DFT results

LAK on r2SCAN geometries gives an O atom (bonded to 1 In, 1 Ga and 2 Zn; 3.59 Å from the defect) at an O vacancy (charge +2; the missing O was bonded to 1 In and 3 Zn; nearest metals Zn at 2.0 Å, Zn at 2.1 Å, In at 2.3 Å, Zn at 2.6 Å and In at 3.2 Å) in am-InGaZnO4 (remark: such values missed their lab check; a learned potential made the glass) an oxygen-17 quadrupolar coupling C_Q of -2.73 MHz.